With rev-vdW-DF2, we obtain for Ga3In5Se7S in P3m1 a cell volume per atom of 27.7 Å³/atom.